Task: estimate the r2SCAN meta-GGA result for Y2Sc (space group Cm).
Answer: calculated bandgap 0.0 eV

Task: estimate the HSE06 hybrid DFT result for RhMnSbO$_{6}$ (space group P$\bar{3}$1c).
Answer: calculated bandgap 0.0 eV

Q: What does r2SCAN meta-GGA give for Al$_{6}$Ag$_{5}$La$_{3}$ (space group Pmmn)?
A: The calculated bandgap is 0.0 eV.

Task: estimate the HSE06 hybrid DFT result for NiHoP (space group P6$_{3}$/mmc) (remark: 4f levels left out).
Answer: calculated bandgap 0.0 eV

Task: estimate the r2SCAN meta-GGA result for LaCo2GeB (space group I4mm).
Answer: calculated bandgap 0.0 eV

Q: What does HSE06 hybrid DFT give for V$_{2}$FeO$_{6}$ (space group P4$_{2}$nm)?
A: The calculated bandgap is 2.2 eV.

Task: estimate the HSE06 hybrid DFT result for beta-lithium beryllium silicate.
Answer: calculated bandgap 8.0 eV

Task: estimate the HSE06 hybrid DFT result for C$_{22}$H$_{14}$F$_{2}$ (space group P$\bar{1}$).
Answer: calculated bandgap 3.8 eV

Q: What does HSE06 hybrid DFT give for IrRuBa$_{2}$O$_{6}$ (space group R$\bar{3}$m)?
A: The calculated bandgap is 1.3 eV.

Q: What does HSE06 hybrid DFT give for MgErRbCl$_{6}$ (space group P$\bar{3}$1c) (remark: 4f levels left out)?
A: The calculated bandgap is 6.9 eV.

Task: estimate the HSE06 hybrid DFT result for KTlZn2Cl8 (space group C2/m).
Answer: calculated bandgap 2.8 eV

Q: What does r2SCAN+rVV10 give for Bi2Se2S (space group Immm)?
A: The calculated bandgap is 0.6 eV.

Task: estimate the HSE06 hybrid DFT result for SmTbEr2N4 (space group P2/m) (remark: 4f levels left out).
Answer: calculated bandgap 0.8 eV

Q: What does HSE06 hybrid DFT give for Y$_{2}$TeS (space group R3m)?
A: The calculated bandgap is 0.0 eV.

Q: What does r2SCAN+U give for TaCeSr$_{2}$O$_{6}$ (space group P2$_{1}$/c)?
A: The calculated bandgap is 1.2 eV.

Q: What does HSE06 hybrid DFT give for Sc$_{11}$Sb$_{3}$O$_{24}$ (space group P1)?
A: The calculated bandgap is 4.7 eV.